Calculated properties

At the HSE06 level, HfSnO4 in P2/c, No. 13 shows a volume of 12.1 A^3/atom.